r²SCAN+rVV10 predicts that C14H9BrOS (P2_1) has a conduction-band effective mass of 3.70 mₑ. HSE06 with spin–orbit coupling predicts that CdSnSbP (I212121) has a conduction-band effective mass of 0.05 mₑ. r²SCAN+rVV10 gives Fr2YbCl4 (I4/mmm) a conduction-band effective mass of 0.38 mₑ. DFT-r2SCAN predicts that Ca5Al2Si3O14 (C2/c) has a conduction-band effective mass of 0.56 mₑ. r²SCAN+rVV10 predicts that KTlBr2 (P4/mmm) has a conduction-band effective mass of 0.35 mₑ. DFT-r2SCAN predicts that Y2Zr2S7 (Imm2) has a conduction-band effective mass of 0.71 mₑ. r²SCAN+rVV10 predicts that CsKGeS3 (C2/m) has a conduction-band effective mass of 1.20 mₑ. r²SCAN+rVV10 gives C8H9BrN2O (P21) a conduction-band effective mass of 2.30 mₑ.